DFT results

formula & case & method & remark & ⁷¹Ga quadrupolar coupling constant C_Q [MHz] \\
\hline
amorphous InGaZnO4 generated with a cooling rate of 270 K/ps & Ga atom (bonded to 5 O at 1.87 to 2.03 Å), defect-free quenched configuration #1 & LAK on r²SCAN geometries & such values missed their lab check; a learned potential made the glass & 12.6 \\
amorphous indium gallium oxide with an atomic In:Ga ratio of 2:1 & Ga atom (bonded to 4 O; 2.60 Å from the defect) at an O vacancy holding one H (charge +1; as H on metal; the missing O was bonded to 2 In and 1 Ga; nearest metals In at 1.9 Å, In at 2.1 Å, Ga at 2.6 Å, Ga at 3.1 Å and Ga at 3.3 Å) & LAK on r²SCAN geometries & such values missed their lab check; a learned potential made the glass & -19.1 \\
amorphous oxide with a metal composition of In:Ga:Zn = 2:3:1 & Ga atom (bonded to 4 O; 3.59 Å from the defect) at interstitial H (charge -1; as H on metal; nearest metals Ga at 1.6 Å, In at 2.2 Å, Ga at 3.0 Å, Zn at 3.0 Å and Ga at 3.3 Å) & HSE06 on r²SCAN geometries & such values missed their lab check; a learned potential made the glass; usually not the lowest form at this charge; includes a lasting rearrangement of the glass & -7.9 \\
amorphous indium gallium oxide with an atomic In:Ga ratio of 1:2 & Ga atom (bonded to 4 O; to 5 O without the defect; 3.83 Å from the defect) at interstitial H (charge -1; as a hydroxyl; nearest metals Ga at 2.5 Å, In at 2.6 Å, Ga at 2.7 Å, In at 2.7 Å and In at 3.5 Å) & HSE06 on r²SCAN geometries & such values missed their lab check; a learned potential made the glass; metals trap two of the electrons, and in HSE06 such forms are almost never as stable as charge +1; includes a lasting rearrangement of the glass & 33.3 \\
amorphous oxide with a metal composition of In:Ga:Zn = 5:1:3 & Ga atom (bonded to 4 O at 1.77 to 1.95 Å), defect-free quenched configuration #1 & r²SCAN with semicore states & such values missed their lab check; a learned potential made the glass & 24.0 \\
amorphous Ga2O3 & Ga atom (bonded to 4 O; 2.96 Å from the defect) at an O vacancy (charge 0; the missing O was bonded to 3 Ga; nearest metals Ga at 1.6 Å, Ga at 1.6 Å, Ga at 3.0 Å, Ga at 3.1 Å and Ga at 3.8 Å) & LAK on r²SCAN geometries & such values missed their lab check; a learned potential made the glass & 28.7 \\
amorphous oxide with a metal composition of In:Ga:Zn = 1:2:1 & Ga atom (bonded to 4 O; 2.66 Å from the defect) at an O vacancy holding one H (charge -1; as H on metal; the missing O was bonded to 1 In and 2 Ga; nearest metals Ga at 1.9 Å, In at 2.5 Å, Ga at 2.7 Å, In at 3.0 Å and In at 3.6 Å) & HSE06 on r²SCAN geometries & such values missed their lab check; a learned potential made the glass; metals trap two of the electrons, and in HSE06 such forms are almost never as stable as charge +1; includes a lasting rearrangement of the glass & -31.3 \\
amorphous oxide with a metal composition of In:Ga:Zn = 1:4:1 & Ga atom (bonded to 6 O; 3.71 Å from the defect) at interstitial H (charge -1; as H on metal; nearest metals Ga at 1.6 Å, Ga at 2.9 Å, Ga at 3.1 Å, In at 3.2 Å and In at 3.2 Å) & LAK on r²SCAN geometries & such values missed their lab check; a learned potential made the glass; usually not the lowest form at this charge; includes a lasting rearrangement of the glass & -20.2 \\